First-principles data

When HfRu2TiN2 (space group Pm) is calculated with WC (remark: doubtful: it includes the strain energy of another functional's geometry), the E_form is -0.65 eV atom⁻¹.
When Sc2TiPd (space group P4/mmm) is calculated with DFT (r2SCAN), the E_form is -0.38 eV atom⁻¹.